Task: estimate the PBE0-D3(BJ)/SMD//B3LYP-D4 result for the aqueous cleavage of the Si-O bond of Si(OH)3-OSiH3 (a cluster model of SiO2) by HF2⁻ with NH4⁺ (3 further explicit waters, etchant at 1 mol/L, its parts already together, associative path) (remark: this method missed its lab check).
Answer: Gibbs energy of the reactant complex relative to the separated reactants (25 °C) 5.8 kJ/mol, Gibbs energy of the first transition state relative to the separated reactants (Si-F forms, 25 °C) 51.9 kJ/mol, Gibbs energy of the first intermediate relative to the separated reactants (adduct, 25 °C) 34.3 kJ/mol, Gibbs energy of the second intermediate relative to the separated reactants (adduct, 25 °C) 38.2 kJ/mol, Gibbs energy of the third transition state relative to the separated reactants (Si-O breaks, 25 °C) 47.1 kJ/mol and Gibbs energy of the product complex relative to the separated reactants (25 °C) 5.5 kJ/mol

Q: What does PBE0-D3(BJ)/SMD//B3LYP-D4 give for H3PO4-mediated Y–O bond scission in the Y2O3 model cluster Y(OH)F(H2O)-OY(OH)2(H2O) in water (3 further explicit waters, etchant at 1 mol/L, a path on which the metal first binds the new group) (remark: this method missed its lab check; includes the metal's uptake of water; the metal may hold too few waters; forms with a further bridge, which can be much lower, were left out)?
A: The Gibbs energy of the reactant complex relative to the separated reactants (25 °C) is -118.2 kJ/mol, the Gibbs energy of the first transition state relative to the separated reactants (Y-O forms, 25 °C) is -107.2 kJ/mol, the Gibbs energy of the first intermediate relative to the separated reactants (with the bond whole and a new group other than water on the metal, 25 °C) is -141.7 kJ/mol, the Gibbs energy of the second transition state relative to the separated reactants (Y-O forms, 25 °C) is -134.7 kJ/mol, the Gibbs energy of the second intermediate relative to the separated reactants (with the bond whole and a new group other than water on the metal, 25 °C) is -152.0 kJ/mol and the Gibbs energy of the third intermediate relative to the separated reactants (with the bond whole and a new group other than water on the metal, 25 °C) is -127.1 kJ/mol.

Task: estimate the ωB97M-V/SMD//B3LYP-D4 result for the reaction of the Ta2O5 model cluster TaO(OH)2-OTaO(OH)2 with two molecules of HF in water that breaks the Ta–O bond (3 further explicit waters, etchant at 1 mol/L, its parts already together, a path on which the metal first binds the new group) (remark: this method missed its lab check; includes the metal's uptake of water; the metal may hold too few waters; forms with a further bridge, which can be much lower, were left out).
Answer: Gibbs energy of the reactant complex relative to the separated reactants (25 °C) -84.7 kJ/mol, Gibbs energy of the first transition state relative to the separated reactants (Ta-F forms and H transfer, 25 °C) -67.9 kJ/mol, Gibbs energy of the first intermediate relative to the separated reactants (with the bond whole and a new group other than water on the metal, 25 °C) -137.0 kJ/mol, Gibbs energy of the second transition state relative to the separated reactants (Ta-F forms, 25 °C) -89.6 kJ/mol, Gibbs energy of the second intermediate relative to the separated reactants (with the bond whole and a new group other than water on the metal, 25 °C) -103.5 kJ/mol and Gibbs energy of the third intermediate relative to the separated reactants (with the bond whole and a new group other than water on the metal, 25 °C) -176.0 kJ/mol

Task: estimate the ωB97M-V/SMD//B3LYP-D4 result for aqueous-phase OH⁻ attack cleaving the Si–O linkage of a SiF3-OAs(OH)2 cluster representing arsenic-doped oxide (3 further explicit waters, etchant at 1 mol/L, associative path) (remark: this method missed its lab check).
Answer: Gibbs energy of the reactant complex relative to the separated reactants (25 °C) -15.4 kJ/mol, Gibbs energy of the first transition state relative to the separated reactants (Si-O forms and H transfer, 25 °C) -0.5 kJ/mol, Gibbs energy of the first intermediate relative to the separated reactants (adduct, 25 °C) -75.1 kJ/mol, Gibbs energy of the second transition state relative to the separated reactants (Si-O forms, 25 °C) -37.1 kJ/mol, Gibbs energy of the second intermediate relative to the separated reactants (adduct, 25 °C) -43.4 kJ/mol and Gibbs energy of the third transition state relative to the separated reactants (3 H transfers, 25 °C) -9.7 kJ/mol

Task: estimate the ωB97M-V/C-PCM//B3LYP-D4 result for the aqueous cleavage of the Si-N bond of Si(NHSiH3)2(OH)-NHSiH3 (a cluster model of silicon nitride) by water (3 further explicit waters, in pure water, direct path with no adduct) (remark: this method missed its lab check).
Answer: Gibbs energy of the reactant complex relative to the separated reactants (25 °C) 18.7 kJ/mol, Gibbs energy of the transition state relative to the separated reactants (Si-O forms, Si-N breaks and 3 H transfers, 25 °C) 106.6 kJ/mol and Gibbs energy of the product complex relative to the separated reactants (25 °C) -10.7 kJ/mol

Task: estimate the ωB97M-V/SMD//B3LYP-D4 result for the TaO(OH)2-NHTaO(OH)2 + HF2⁻ reaction in water (Ta–N cleavage, cluster model of an oxidized Ta nitride surface) (3 further explicit waters, etchant at 1 mol/L, a path on which the metal first binds the new group) (remark: this method missed its lab check; includes the metal's uptake of water; the metal may hold too few waters; forms with a further bridge, which can be much lower, were left out).
Answer: Gibbs energy of the reactant complex relative to the separated reactants (25 °C) -103.0 kJ/mol, Gibbs energy of the first transition state relative to the separated reactants (Ta-F forms and H transfer, 25 °C) -71.9 kJ/mol, Gibbs energy of the intermediate relative to the separated reactants (with the bond whole and a new group other than water on the metal, 25 °C) -155.4 kJ/mol, Gibbs energy of the second transition state relative to the separated reactants (Ta-N breaks and H transfer, 25 °C) -102.0 kJ/mol and Gibbs energy of the product complex relative to the separated reactants (25 °C) -206.7 kJ/mol

Task: estimate the ωB97M-V/SMD//B3LYP-D4 result for the aqueous cleavage of the Ge-O bond of Ge(OH)3-OSiH3 (a cluster model of SiGe's oxide) by Cl⁻ (3 further explicit waters, etchant at 1 mol/L, associative path) (remark: this method missed its lab check).
Answer: Gibbs energy of the reactant complex relative to the separated reactants (25 °C) 8.4 kJ/mol, Gibbs energy of the first transition state relative to the separated reactants (Ge-Cl forms, 25 °C) 34.5 kJ/mol, Gibbs energy of the intermediate relative to the separated reactants (adduct, 25 °C) 30.8 kJ/mol, Gibbs energy of the second transition state relative to the separated reactants (Ge-O breaks, 25 °C) 80.0 kJ/mol and Gibbs energy of the product complex relative to the separated reactants (25 °C) 35.7 kJ/mol

Task: estimate the ωB97M-V/C-PCM//B3LYP-D4 result for HF-mediated Sc–O bond scission in the Sc2O3 model cluster Sc(OH)F(H2O)-OSc(OH)2(H2O) in water (3 further explicit waters, etchant at 1 mol/L, a path on which the metal first binds the new group) (remark: this method missed its lab check; includes the metal's uptake of water; the metal may hold too few waters; forms with a further bridge, which can be much lower, were left out).
Answer: Gibbs energy of the reactant complex relative to the separated reactants (25 °C) -93.9 kJ/mol, Gibbs energy of the first transition state relative to the separated reactants (Sc-F forms, 25 °C) -57.8 kJ/mol, Gibbs energy of the intermediate relative to the separated reactants (with the bond whole and a new group other than water on the metal, 25 °C) -125.3 kJ/mol, Gibbs energy of the second transition state relative to the separated reactants (Sc-O breaks, 25 °C) -84.6 kJ/mol and Gibbs energy of the product complex relative to the separated reactants (25 °C) -112.0 kJ/mol

Task: estimate the PBE0-D3(BJ)/SMD//B3LYP-D4 result for the aqueous cleavage of the Si-N bond of Si(OH)2-NH in the ring Si(OH)2NH(SiH2NH)3 (a cluster model of silicon nitride) by F⁻ (3 further explicit waters, etchant at 1 mol/L, associative path) (remark: this method missed its lab check).
Answer: Gibbs energy of the reactant complex relative to the separated reactants (25 °C) 17.3 kJ/mol, Gibbs energy of the first transition state relative to the separated reactants (Si-F forms, 25 °C) 44.9 kJ/mol, Gibbs energy of the first intermediate relative to the separated reactants (adduct, 25 °C) 35.3 kJ/mol, Gibbs energy of the second transition state relative to the separated reactants (H transfer, 25 °C) 76.2 kJ/mol, Gibbs energy of the second intermediate relative to the separated reactants (adduct, 25 °C) 75.4 kJ/mol and Gibbs energy of the third intermediate relative to the separated reactants (adduct, 25 °C) 71.4 kJ/mol

Q: What does r2SCAN-D4/SMD//B3LYP-D4 give for the aqueous oxidation of the Si-H bond of Si-H on the dimer of a nine-atom cage cut from Si(100) and capped with H (a cluster model of silicon) by HO2⁻ (3 further explicit waters, etchant at 1 mol/L, multistep oxidation) (remark: this method missed its lab check)?
A: The Gibbs energy of the reactant complex relative to the separated reactants (25 °C) is 16.9 kJ/mol, the Gibbs energy of the first transition state relative to the separated reactants (Si-O forms, 25 °C) is 29.7 kJ/mol, the Gibbs energy of the intermediate relative to the separated reactants (adduct, 25 °C) is 13.4 kJ/mol, the Gibbs energy of the second transition state relative to the separated reactants (H-O forms, Si-H breaks, O-O breaks and H transfer, 25 °C) is 36.2 kJ/mol and the Gibbs energy of the product complex relative to the separated reactants (25 °C) is -410.2 kJ/mol.

Q: What does r2SCAN-D4/SMD//B3LYP-D4 give for HCl-mediated Ge–O bond scission in the GeO2 model cluster GeCl2(OH)-OGeH3 in water (3 further explicit waters, etchant at 1 mol/L, its parts already together, associative path) (remark: this method missed its lab check)?
A: The Gibbs energy of the reactant complex relative to the separated reactants (25 °C) is 10.7 kJ/mol, the Gibbs energy of the first transition state relative to the separated reactants (Ge-Cl forms, 25 °C) is 31.7 kJ/mol, the Gibbs energy of the first intermediate relative to the separated reactants (adduct, 25 °C) is 27.2 kJ/mol, the Gibbs energy of the second intermediate relative to the separated reactants (adduct, 25 °C) is 31.8 kJ/mol, the Gibbs energy of the third transition state relative to the separated reactants (Ge-O breaks, 25 °C) is 46.7 kJ/mol and the Gibbs energy of the product complex relative to the separated reactants (25 °C) is 29.4 kJ/mol.

Task: estimate the PBE0-D3(BJ)/SMD//B3LYP-D4 result for the aqueous cleavage of the Ge-H bond of GeH(SiH3)2-H (a cluster model of SiGe) by HF2⁻ (3 further explicit waters, etchant at 1 mol/L, direct path with no adduct) (remark: this method missed its lab check).
Answer: Gibbs energy of the reactant complex relative to the separated reactants (25 °C) 26.3 kJ/mol, Gibbs energy of the transition state relative to the separated reactants (2 Ge-F bonds form, Ge-H breaks and H transfer, 25 °C) 136.6 kJ/mol and Gibbs energy of the product complex relative to the separated reactants (25 °C) 41.6 kJ/mol

Q: What does ωB97M-V/C-PCM//B3LYP-D4 give for the reaction of H3O⁺(aq) with the SiO2 model cluster Si(OH)3-OSi(OH)F2 that hydrolyzes the Si–O bond (3 further explicit waters, etchant at 1 mol/L, associative path) (remark: this method missed its lab check; probably too high, as the hydronium must stay beside the bond)?
A: The Gibbs energy of the reactant complex relative to the separated reactants (25 °C) is 30.3 kJ/mol, the Gibbs energy of the first intermediate relative to the separated reactants (adduct, 25 °C) is 72.2 kJ/mol, the Gibbs energy of the second intermediate relative to the separated reactants (adduct, 25 °C) is 86.8 kJ/mol and the Gibbs energy of the product complex relative to the separated reactants (25 °C) is 52.6 kJ/mol.

Q: What does PBE0-D3(BJ)/SMD//B3LYP-D4 give for the EDA-assisted Si–Si hydrolysis step in aqueous silicon etching (cluster model Si(OH)3-SiH3) (3 further explicit waters, etchant at 1 mol/L, associative path) (remark: this method missed its lab check)?
A: The Gibbs energy of the reactant complex relative to the separated reactants (25 °C) is -11.4 kJ/mol, the Gibbs energy of the first transition state relative to the separated reactants (Si-O forms and 2 H transfers, 25 °C) is 46.2 kJ/mol, the Gibbs energy of the first intermediate relative to the separated reactants (adduct, 25 °C) is 34.5 kJ/mol, the Gibbs energy of the second transition state relative to the separated reactants (Si-Si breaks, 25 °C) is 38.5 kJ/mol, the Gibbs energy of the second intermediate relative to the separated reactants (with the bond broken and a new group on the center, 25 °C) is -6.0 kJ/mol and the Gibbs energy of the third intermediate relative to the separated reactants (with the bond broken and a new group on the center, 25 °C) is -2.9 kJ/mol.

Task: estimate the ωB97M-V/C-PCM//B3LYP-D4 result for the aqueous oxidation of the Ge-Si bond of Ge(SiH3)(OH)2-SiH3 (a cluster model of SiGe) by HOCl (3 further explicit waters, etchant at 1 mol/L, multistep oxidation) (remark: this method missed its lab check).
Answer: Gibbs energy of the reactant complex relative to the separated reactants (25 °C) 13.4 kJ/mol, Gibbs energy of the first transition state relative to the separated reactants (Si-O forms and 2 H transfers, 25 °C) 66.8 kJ/mol, Gibbs energy of the first intermediate relative to the separated reactants (with the bond whole, 25 °C) 43.4 kJ/mol, Gibbs energy of the second intermediate relative to the separated reactants (with the bond whole, 25 °C) 26.3 kJ/mol, Gibbs energy of the third transition state relative to the separated reactants (Ge-O forms, Ge-Si breaks and O-Cl breaks, 25 °C) 66.6 kJ/mol and Gibbs energy of the product complex relative to the separated reactants (25 °C) -374.6 kJ/mol

Task: estimate the PBE0-D3(BJ)/SMD//B3LYP-D4 result for neutral hydrolysis of the Si–C bond of the SiC or SiCO model cluster Si(OH)3-CH2CH2SiH3 in water (3 further explicit waters, in pure water, direct path with no adduct) (remark: this method missed its lab check).
Answer: Gibbs energy of the reactant complex relative to the separated reactants (25 °C) 12.2 kJ/mol, Gibbs energy of the transition state relative to the separated reactants (Si-O forms, Si-C breaks and 4 H transfers, 25 °C) 197.2 kJ/mol and Gibbs energy of the product complex relative to the separated reactants (25 °C) -74.6 kJ/mol

Task: estimate the ωB97M-V/C-PCM//B3LYP-D4 result for the aqueous cleavage of the Si-O bond of Si(CH=CH2)(OH)2-OSiH3 (a cluster model of a low-k film or a silane's monolayer) by water (helped by H3PO4) (3 further explicit waters, etchant at 1 mol/L, associative path) (remark: this method missed its lab check).
Answer: Gibbs energy of the reactant complex relative to the separated reactants (25 °C) 11.1 kJ/mol, Gibbs energy of the first transition state relative to the separated reactants (Si-O forms, 25 °C) 75.9 kJ/mol, Gibbs energy of the first intermediate relative to the separated reactants (adduct, 25 °C) 69.0 kJ/mol, Gibbs energy of the second intermediate relative to the separated reactants (adduct, 25 °C) 91.9 kJ/mol, Gibbs energy of the third transition state relative to the separated reactants (Si-O breaks and H transfer, 25 °C) 95.8 kJ/mol and Gibbs energy of the product complex relative to the separated reactants (25 °C) 54.8 kJ/mol

Task: estimate the LC-ωPBE-D3(BJ)/SMD//B3LYP-D4 result for the H3PO4-assisted Si(NHSiH3)2F-NHSiH3 + H2O reaction (aqueous Si–N cleavage, silicon nitride cluster model) (3 further explicit waters, etchant at 1 mol/L, associative path) (remark: this method missed its lab check).
Answer: Gibbs energy of the reactant complex relative to the separated reactants (25 °C) 28.4 kJ/mol, Gibbs energy of the first intermediate relative to the separated reactants (adduct, 25 °C) 30.5 kJ/mol, Gibbs energy of the second transition state relative to the separated reactants (2 H transfers, 25 °C) 31.4 kJ/mol, Gibbs energy of the second intermediate relative to the separated reactants (adduct, 25 °C) 4.3 kJ/mol, Gibbs energy of the third transition state relative to the separated reactants (H transfer, 25 °C) 23.8 kJ/mol and Gibbs energy of the third intermediate relative to the separated reactants (adduct, 25 °C) 3.2 kJ/mol

Q: What does LC-ωPBE-D3(BJ)/SMD//B3LYP-D4 give for Ge–H bond scission by OH⁻(aq) in the GeH(GeH3)2-H cluster model of germanium (3 further explicit waters, etchant at 1 mol/L, direct path with no adduct) (remark: this method missed its lab check)?
A: The Gibbs energy of the reactant complex relative to the separated reactants (25 °C) is 34.3 kJ/mol, the Gibbs energy of the intermediate relative to the separated reactants (with the bond broken and a new group on the center, 25 °C) is 121.2 kJ/mol, the Gibbs energy of the second transition state relative to the separated reactants (H transfer, 25 °C) is 126.1 kJ/mol and the Gibbs energy of the product complex relative to the separated reactants (25 °C) is 24.7 kJ/mol.

Task: estimate the ωB97M-V/SMD//B3LYP-D4 result for the aqueous cleavage of the Si-Si bond of Si(OH)-Si under the dimer of a nine-atom cage cut from Si(100) and capped with H (a cluster model of silicon) by water (3 further explicit waters, in pure water, direct path with no adduct) (remark: this method missed its lab check).
Answer: Gibbs energy of the reactant complex relative to the separated reactants (25 °C) 13.8 kJ/mol, Gibbs energy of the first transition state relative to the separated reactants (Si-O forms, Si-Si breaks and H transfer, 25 °C) 90.7 kJ/mol, Gibbs energy of the intermediate relative to the separated reactants (with the bond broken and a new group on the center, 25 °C) 82.5 kJ/mol, Gibbs energy of the second transition state relative to the separated reactants (2 H transfers, 25 °C) 85.1 kJ/mol and Gibbs energy of the product complex relative to the separated reactants (25 °C) -76.9 kJ/mol

Task: estimate the ωB97M-V/SMD//B3LYP-D4 result for the oxidative reaction between the HO2⁻ ion and the Si–H bond of Si(GeH3)3–H (model cluster for SiGe) in aqueous medium (3 further explicit waters, etchant at 1 mol/L, multistep oxidation) (remark: this method missed its lab check).
Answer: Gibbs energy of the reactant complex relative to the separated reactants (25 °C) 18.4 kJ/mol, Gibbs energy of the first transition state relative to the separated reactants (Si-O forms, 25 °C) 35.6 kJ/mol, Gibbs energy of the intermediate relative to the separated reactants (adduct, 25 °C) 17.2 kJ/mol and Gibbs energy of the product complex relative to the separated reactants (25 °C) -409.2 kJ/mol

Q: What does PBE0-D3(BJ)/SMD//B3LYP-D4 give for the aqueous-phase oxidation of GeH(GeH3)2-SiH3 (a cluster representing SiGe) at the Ge-Si bond by the HO2⁻ ion (3 further explicit waters, etchant at 1 mol/L, multistep oxidation) (remark: this method missed its lab check)?
A: The Gibbs energy of the reactant complex relative to the separated reactants (25 °C) is 16.5 kJ/mol, the Gibbs energy of the first transition state relative to the separated reactants (Si-O forms, 25 °C) is 35.2 kJ/mol, the Gibbs energy of the first intermediate relative to the separated reactants (with the bond whole, 25 °C) is 22.7 kJ/mol, the Gibbs energy of the second intermediate relative to the separated reactants (with the bond broken and nothing in its place, 25 °C) is 17.9 kJ/mol, the Gibbs energy of the third transition state relative to the separated reactants (Ge-O forms and O-O breaks, 25 °C) is 50.6 kJ/mol and the Gibbs energy of the product complex relative to the separated reactants (25 °C) is -395.5 kJ/mol.

Q: What does PBE0-D3(BJ)/SMD//B3LYP-D4 give for the aqueous oxidation of the Ge-H bond of GeH(GeH3)(OH)-H (a cluster model of germanium) by H2O2 (3 further explicit waters, etchant at 1 mol/L, one-step oxidation) (remark: this method missed its lab check)?
A: The Gibbs energy of the reactant complex relative to the separated reactants (25 °C) is 18.4 kJ/mol, the Gibbs energy of the transition state relative to the separated reactants (Ge-O forms, H-O forms, Ge-H breaks, O-O breaks and 4 H transfers, 25 °C) is 123.4 kJ/mol and the Gibbs energy of the product complex relative to the separated reactants (25 °C) is -363.7 kJ/mol.

Task: estimate the ωB97M-V/SMD//B3LYP-D4 result for the H3PO4-assisted Si(NHSiH3)2(NH2)-NH2 + H2O reaction (aqueous Si–N cleavage, silicon nitride cluster model) (3 further explicit waters, etchant at 1 mol/L, associative path) (remark: this method missed its lab check).
Answer: Gibbs energy of the reactant complex relative to the separated reactants (25 °C) -0.3 kJ/mol, Gibbs energy of the first transition state relative to the separated reactants (Si-O forms, 25 °C) 15.9 kJ/mol, Gibbs energy of the first intermediate relative to the separated reactants (adduct, 25 °C) -28.2 kJ/mol, Gibbs energy of the second transition state relative to the separated reactants (2 H transfers, 25 °C) -9.5 kJ/mol, Gibbs energy of the second intermediate relative to the separated reactants (adduct, 25 °C) -52.5 kJ/mol and Gibbs energy of the third transition state relative to the separated reactants (Si-O forms, 25 °C) -17.9 kJ/mol